First-principles data

When vanadium on the W site (site 3 of 3) in W3MoO12 (space group P4mm) (1 in 6) is calculated with PBEsol, the length of lattice vector a is 5.275 Å, the c is 7.958 Å, the average distance from the impurity site to the 5 nearest atoms is 1.835 Å and the atomic volume change ΔΩ/Ω_0 is -0.476 %.
When a neutral v_{Si} center (site 1 of 2) in HfTiSi2O8 (space group I-4m2) (36-atom cell, from the pure elements) is calculated with vdW-DF-cx (remark: doubtful: it includes the strain energy of another functional's geometry), the energy of formation is 13.66 eV.
When Cd substituting for Y (site 1 of 2) in Y3InN4 (space group R-3m) (1 in 12) is calculated with r²SCAN, the total spin moment per cell is 0.996 μ_B and the largest atomic spin magnetic moment is 0.103 μ_B.
We ran PBEsol on Fe2CoNi (space group P4/mmm) and found that its mean density of states in a window of roughly ±0.4 eV centred on E_F is 1.088 states/eV per atom, its spin polarisation near the Fermi level is -28.13 %, its G_Hill is 72.16 GPa, its VRH Young's modulus is 190.9 GPa, its elastic constant C11 is 214.8 GPa and its elastic constant C12 is 132.9 GPa.
When a Br_{S} center (site 3 of 3) in Hf2SnS6 (space group P-3m1) (1 in 24) is calculated with r2SCAN+D3(BJ), the theoretical energy gap between occupied and unoccupied states is 0.000 eV.
We ran LDA+SOC on a Sb_{Pb} center in PbSi5 (space group P3m1) (1 in 4) and found that its mean density of states in a window of roughly ±0.4 eV centred on E_F is 0.186 states/eV per atom.
We ran vdW-DF-cx on Be6MnFeCo2Zn6 (space group I-42m) and found that its net magnetic moment μ is 0.24 μB/atom.
We ran r²SCAN on the Al2CS(11-20) surface (space group R3m) (6.9 Å film) and found that its electron affinity is 3.56 eV.
When the antifluorite Li2S(110) surface (8.1 Å film) is calculated with WC, the VBM depth below vacuum is 5.50 eV.
We ran PBEsol on a neutral B vacancy (site 1 of 2) in Ir4ZnAlB4 (space group C2/m) (30-atom cell) (remark: doubtful: the average over energy may be far from the value at the Fermi level itself, and can even change the other way) and found that its mean density of states in a window of roughly ±0.4 eV centred on E_F is 0.199 states/eV per atom.
We ran rev-vdW-DF2 on a neutral v_{Nb} center (site 3 of 3) in TaNb3N4 (space group Pmm2) (32-atom cell) and found that its mean density of states in a window of roughly ±0.4 eV centred on E_F is 0.266 states/eV per atom.
When Sc5MnAl2C2 (space group I4/mmm) is calculated with PBEsol, the net magnetic moment μ is 0.27 μB/atom.
We ran PBE+D3(BJ) on a 2D form of HfTiS4 (space group C2/c) (2 layers) and found that its hole effective mass m_h* harmonically averaged over directions is 0.199 m₀.
When La4AsN3 (space group Pm-3m) is calculated with PBE, the mass density is 6.406 g/cm^3, the nearest-neighbor distance averaged over all atoms is 2.793 Å, the length of lattice vector a is 5.586 Å, the mean interatomic distance between nitrogen and its 6 nearest neighbouring atoms is 2.793 Å and the mean interatomic distance between arsenic and its 6 nearest neighbouring atoms is 2.793 Å.
When ilmenite-type ZnTiO3 is calculated with PBE, the enthalpy of formation is -2.39 eV/atom. Measurements on ZnTiO3 (R-3) find a formation enthalpy of -309.1 kcal/mol, or -2.681 eV/atom (298 K).
We ran MACE-MPA-0+D3(BJ) (machine-learned potential) on Si2CO2 (space group I-4m2) (remark: doubtful: it relaxed to a cell whose proportions differ from the given one's by over 8%) and found that its volume per atom is 11.8 Å3/atom.
We ran LDA+U on a 2D form of SnCuO2 (space group P4mm) (3 layers) (remark: doubtful) and found that its vacuum work function is 5.64 eV.
We ran PBEsol on a (10-10) film of GaP (about 10 Å thick, with As for the outermost P) and found that its electron affinity is 3.86 eV.
When a Hf_{Zr} center in ZrTiC2 (space group R-3m) (1 in 7) is calculated with PBEsol (remark: doubtful: it includes the strain energy of another functional's geometry), the substitution energy is -0.22 eV.
We ran HSE06@PBE on alpha-cristobalite SiO2 and found that its theoretical band-gap energy is 7.43 eV. When SiO2 (amorphous, fused silica) is measured, the band gap is 8.7 eV.
When Ti3Co3Ge2Si (space group P-6) is calculated with PBE, the mean density of states in a window of roughly ±0.4 eV centred on E_F is 0.749 states/eV per atom.
When a neutral v_{Si} center (site 1 of 3) in SiC (space group P3m1) (24-atom cell, C-rich) is calculated with PBEsol (remark: doubtful: it includes the strain energy of another functional's geometry), the energy of formation is 4.48 eV.
When the Ca4PAsI2(010) surface (space group C2/m) (6.5 Å film) is calculated with LDA, the theoretical band-gap energy is 0.64 eV.
When a Ta_{Mo} center in NbMoS4 (space group P-6m2) (1 in 4) is calculated with optB88-vdW (remark: doubtful: it includes the strain energy of another functional's geometry), the substitution energy is -0.92 eV.